Simulation summary

Compound & Space group & Method & Remark & net magnetic moment μ [μB/atom] \\
\hline
LaTh3N4 & Cmmm & DFT-r2SCAN & - & 0.00 \\
Nd2InNbO7 & Imma & r2SCAN+rVV10 & 4f moments left out & 0.00 \\
Ba2W2N5 & C2/m & r2SCAN+rVV10 & - & 0.00 \\
Y3InO6 & Pnnm & DFT-r2SCAN & - & 0.00 \\
LuCuO3 & Pnma & r2SCAN+U & - & 0.00 \\
CuGaTeS & Cc & r2SCANh & - & 0.00 \\
ZrTiAs2 & P-3m1 & DFT-r2SCAN & - & 0.00 \\
Mg5Au4Bi & P4/mmm & DFT-PBEsol & - & 0.00 \\
ScGeTe4 & P-1 & HSE06+D3 & - & 0.00 \\
FeCo5Ga2 & R-3m & DFT-r2SCAN & - & 1.35 \\
CuAlGeS4 & I-4 & DFT-r2SCAN & - & 0.00 \\
delafossite CuRhO2 & - & DFT-r2SCAN & - & 0.00 \\
Mn8Co & I4/mmm & r2SCAN+rVV10 & - & 0.00 \\
Mg5Rh6Ge & Immm & DFT-r2SCAN & - & 0.00 \\
L12 ScPt3 & Pm-3m & revTPSS & - & 0.00 \\
Y5Cd4Al & P4/mmm & DFT-r2SCAN & - & 0.00 \\
PdAuSe4 & P2/m & DFT-r2SCAN & - & 0.00 \\
Ti4Zn2N & Fd-3m & DFT-r2SCAN & - & 0.00 \\
HgO & P6_3mc & DFT-r2SCAN & - & 0.00 \\
Mg4V2O9 & P-3c1 & r2SCAN+U & - & 0.00 \\
Nb4BeC2 & P-3m1 & DFT-r2SCAN & - & 0.00 \\
LaMnSbO6 & Pna21 & DFT-r2SCAN & - & 0.00 \\
MgCdZn2S4 & Pc & r2SCANh & - & 0.00 \\
Tl2Zr(BO3)2 & R-3m & optB86b-vdW & - & 0.00 \\